Computed values

- Hf₄GeAs₃ (P3̄m1, #164): r²SCAN interband ε_2 at 0.5 eV 31, interband ε_2 at 0.75 eV 27, interband ε_2 at 1 eV 26, interband ε_2 at 1.25 eV 31, interband ε_2 at 1.5 eV 23, interband ε_2 at 2 eV 16